Simulation summary

With r2SCAN+rVV10 with HSE06 band edges, we obtain for Ag at the Al position (Ag_Al) in Al4Sb3As (P-43m) (ordered alloy, at the chemical-potential limit that minimizes the defect formation energy, μ_Ag = 0 eV and μ_Al = -0.48 eV referenced to the elements) (remark: not checked against measurements) a formation energy with Fermi level at valence band top (charge 0) of 1.68 eV and a formation energy with Fermi level at valence band top (charge -2) of 3.24 eV.
With r2SCAN with HSE06 band edges, we obtain for the C interstitial (C_i) in InAlP2 (P-4m2) (under the most favourable growth conditions for the dopant, Δμ_C = 0 eV relative to the elemental phase) (remark: a lower state may be missing; the defect may not keep this charge in a larger cell; an unsure finite-size correction; not checked against measurements) a formation energy with Fermi level at valence band top (charge +3) of 3.72 eV.
With DFT-HSE06, we obtain for Li on Al's site in GaAl3P4 (P-43m) (an ordered alloy, with the pure elements as reservoirs) (remark: not converged with the cell's size; not checked against measurements) a formation energy with Fermi level at valence band top (charge 0) of 3.40 eV.
Calculations on Co on Mg's site in MgZn7Se8 (F-43m) (an ordered alloy, in the growth that favours it most, with chemical potentials relative to the elements of -0.13 eV for Co and -2.42 eV for Mg) with r2SCAN with HSE06 band edges (remark: the defect may not keep this charge in a larger cell; not checked against measurements) yield a formation energy with Fermi level at valence band top (charge +3) of 0.69 eV and a formation energy with Fermi level at valence band top (charge +2) of 0.56 eV.